| compound | system | functional | remark | result |
|---|---|---|---|---|
| amorphous InGaO_x (In/Ga = 2/1) | O atom (bonded to 3 In and 1 Ga at 2.03 to 2.18 Å), quenched sample no. 6, free of defects | r²SCAN | such values missed their lab check; a learned potential made the glass | nuclear quadrupole coupling constant C_Q of ¹⁷O 3.17 MHz; EFG asymmetry parameter η 0.36 |
| amorphous GaZnO_x (Ga/Zn = 2/1) | O atom (bonded to 3 Ga; 3.74 Å from the defect) at an O vacancy (charge 0; the missing O was bonded to 2 Ga and 1 Zn; nearest metals Ga at 1.6 Å, Zn at 1.8 Å, Ga at 2.3 Å, Ga at 2.5 Å and Zn at 3.4 Å) | HSE06 on r²SCAN geometries | such values missed their lab check; a learned potential made the glass | nuclear quadrupole coupling constant C_Q of ¹⁷O 6.05 MHz |
| amorphous InGaO_x (In/Ga = 1/5) | O atom (bonded to 1 In and 2 Ga; 2.58 Å from the defect) at an O vacancy holding one H (charge +1; as H on metal; the missing O was bonded to 1 In and 2 Ga; nearest metals Ga at 1.8 Å, In at 2.3 Å, Ga at 3.0 Å, Ga at 3.6 Å and Ga at 3.7 Å) | HSE06 on r²SCAN geometries | such values missed their lab check; a learned potential made the glass; includes a lasting rearrangement of the glass | nuclear quadrupole coupling constant C_Q of ¹⁷O 2.56 MHz |